Calculations on a (112̄0)-oriented surface of rhombohedral MnZnSiO₄ (space group No. 148) with r2SCAN+U (remark: perhaps lowered by a distortion) yield a surface energy of 1.05 J/m^2.
Calculations on the (01-15) surface of Er3Ni7Be2 (space group R-3m) (no spin) with r2SCAN yield a surface energy of 1.92 J/m^2.
With r2SCAN, we obtain for the (10-17) surface of MnCo5Al4 (space group R-3m) a surface energy of 2.48 J/m^2.
With r2SCAN, we obtain for a (101̄4)-oriented surface of ζ-Ta₄C₃ (space group No. 166) a surface energy of 2.74 J/m^2.
Calculations on a (001)-oriented surface of triclinic Au₃N₂₀O₅₆As (space group No. 2) with r2SCAN+rVV10 (remark: perhaps lowered by a distortion) yield a surface energy of 0.17 J/m^2.
With r2SCAN+rVV10, we obtain for a (011)-oriented surface of orthorhombic ZnSmCsTe₃ (space group No. 63) a surface energy of 0.40 J/m^2.
Calculations on a (010)-oriented surface of orthorhombic Al₅CuRh₆ (space group No. 65) with r2SCAN yield a surface energy of 2.18 J/m^2.
Calculations on a (110)-oriented surface of tetragonal SnAl₄Sb₂Te (space group No. 121) with r2SCAN+rVV10 yield a surface energy of 0.72 J/m^2.
With r2SCAN, we obtain for a (101)-oriented surface of orthorhombic IrNd₃Si₂ (space group No. 62) a surface energy of 0.84 J/m^2.
Calculations on a (101)-oriented surface of triclinic KNF₅ (space group No. 2) with r2SCAN (remark: perhaps lowered by a distortion) yield a surface energy of 0.26 J/m^2.
Calculations on the (221) surface of Nb3Rh (space group Pm-3n) with r2SCAN+rVV10 yield a surface energy of 3.05 J/m^2.
Calculations on the (10-12) surface of LiCaAlF6 (space group P-31c) with r2SCAN yield a surface energy of 0.70 J/m^2.